Computed values

In2GaAlO6 in Cm, -2.4% uniaxial strain along [100] / MACE-MPA-0 (machine-learned potential) / V/N: 11.9 Å³/atom
Ba2SrZr3O9 in P-3m1 / DFT (PBE) / V/N: 15.0 Å³/atom
rock-salt silver monofluoride / PET-OMat-S (machine-learned potential) (remark: without LO-TO splitting) / highest-frequency Γ mode without LO–TO splitting: 165 cm⁻¹ [measured: zone-centre TO phonon 5.1 THz (NaCl structure)]
CuAu-I ordered InGaAs2 / mBJ / computed min. direct gap: 0.574 eV [measured: Ga0.5In0.5As (alloy, F-43m): band gap 0.72 eV (polycrystal, 300 K, direct, n = 5e16 to 2.5e18 cm-3, photoconductivity)]
Mo2CB in R-3m / SevenNet-l3i5 (machine-learned potential) (remark: doubtful: it relaxed to a cell whose proportions differ from the given one's by over 8%) / V/N: 11.1 Å³/atom
WSTe, nanosheet / DFT (PBE) (remark: doubtful) / E_vac − E_CBM: 4.44 eV
Ta2W2Mo in I4mm, +3% biaxial strain in the (001) plane / LAK / density of electronic states g(E) within roughly 0.2 eV on either side of the Fermi level: 0.554 states/eV per atom
LaYC2I2 in Cm, +2.4% biaxial strain in the (001) plane / vdW-DF-cx / density of electronic states g(E) within roughly 0.2 eV on either side of the Fermi level: 0.303 states/eV per atom / strain energy: 7.561 meV atom⁻¹ / average of the two in-plane principal stresses (tension taken as positive): 1.881 GPa
Mg2ZnO3 in I4/mmm, +0.8% uniaxial strain along [100] / DFT-LDA / V/N: 9.3 Å³/atom
PbSi5C3Ge3 in Pm / DFT (PBEsol) / density of electronic states g(E) within roughly 0.4 eV on either side of the Fermi level: 0.301 states/eV per atom
Sr2HfTiO6 in P4/mmm, at 3 GPa / optB88-vdW (remark: doubtful) / orientationally averaged effective hole mass (harmonic average): 1.213 m₀
Ru3Ir5 in Amm2, +2.4% biaxial strain in the (001) plane / DFT (PBEsol) / strain energy: 33.70 meV atom⁻¹ / average of the two in-plane principal stresses (tension taken as positive): 15.90 GPa
RbScH4 in I-4m2, on the lattice of RbAlH4 / DFT (PBEsol) / average distance from each atom to its closest neighbor: 2.031 angstrom / Sc-site bond length averaged over the 4 nearest neighbours: 1.879 angstrom
Tl6MnO4 in P6_3mc / PBE+U / formation energy from the elements: -0.94 eV atom⁻¹
AuSbZr2O6 in P4/mmm / DFT (PBEsol) / formation energy from the elements: -2.03 eV atom⁻¹
SnGeO4 in Cc, on the lattice of SnSiO4 / HSE06@PBE / computed VBM–CBM gap: 4.38 eV